| Crystal | Symmetry | Theory | E_form [eV per atom] |
|---|---|---|---|
| sodium terbium selenide NaTb3Se4 | #221 | r²SCAN+rVV10 | -2.0 |